DFT results

- Mg2FeAsO6 in R3: r2SCAN+U separation of the two highest valence bands in the VBM spin channel 0.01 eV